crystal	space group	functional	result
cubic YScCuGa	F-43m, #216	DFT-r2SCAN	bulk modulus 82 GPa
tetragonal Ti2MnSi2	P4/mbm, #127	DFT-r2SCAN	volume 14.5 Å³ per atom